Computed values

Calculations on YRuSi (P4/nmm) (using the YFeSi cell parameters) with HSE06 (remark: without LO-TO splitting) yield an ω_max(Γ) of 405 1/cm.
Calculations on Bi4Se3O4 (Amm2) with PBEsol (remark: without LO-TO splitting) yield an ω_max(Γ) of 406 1/cm.